Task: estimate the RPBE//rev-vdW-DF2 result for the reaction Ta(CH3)* + H* → Ta* + CH4* on N-terminated ε-TaN(10-11) (remark: the saddle is only one stage's, and another may be higher; DFT didn't follow the whole path).
Answer: activation barrier from the separately adsorbed reactants 1.44 eV

Task: estimate the r²SCAN ΔSCF result for an O atom (neighbours Ga at 1.84 Å (which has 4 O), In at 2.10 Å (6 O), In at 2.12 Å (5 O); 2.5 Å from the defect) at interstitial H (charge -1; as H on metal; nearest metals Zn at 1.8 Å, In at 2.0 Å, In at 2.4 Å, Ga at 2.7 Å and Ga at 2.7 Å) in a-InGaZnO4 model prepared by cooling at 3 K/ps (remark: not checked against measurements; a learned potential made the glass; usually not the lowest form at this charge; without the cell's charged background, about 0.2 eV higher per unit of positive charge).
Answer: core-level O 1s binding-energy shift (relative to its element's mean in the defect-free film) -0.31 eV

Task: estimate the scalar-relativistic CCSD(T) result for a single gas-phase pair of neutral N and Fe atoms (lowest-energy electronic solution found, classical scattering integral over the repulsive part of the pair potential, energy as ECM) (remark: not checked against measurements).
Answer: momentum-transfer cross section (at 100 eV) 1.82 Å², momentum-transfer cross section (at 300 eV) 1.10 Å², momentum-transfer cross section (at 1000 eV) 0.543 Å² and momentum-transfer cross section (at 3000 eV) 0.227 Å²

Q: What does transition-state theory on CCSD(T)//PBE0-D3(BJ) give for the gas-phase reaction Rh(hfac)(chd) + H2 → RhH(chd) + Hhfac (chd: 1,3-cyclohexadiene, hfac: hexafluoroacetylacetonato) (remark: not checked against measurements; the saddle lies below the separated products; oxidative addition wasn't searched)?
A: The log10 of the rate per molecule in s⁻¹ under 100 Pa of the co-reactant (200 °C) is -12.0, the log10 of the rate per molecule in s⁻¹ under 100 Pa of the co-reactant (300 °C) is -8.0 and the log10 of the rate per molecule in s⁻¹ under 100 Pa of the co-reactant (400 °C) is -5.2.